TPSS predicts that AgAu3S8 in No. 38 has an electronic DOS in a window of about ±0.4 eV centered on the Fermi energy of 0.298 states/eV per atom.
RPBE predicts that Ag3As4Eu4In in No. 187 (remark: doubtful) has an electronic DOS in a window of about ±0.4 eV centered on the Fermi energy of 0.286 states/eV per atom and a spin polarisation of the electronic states near the Fermi level of 20.62 %.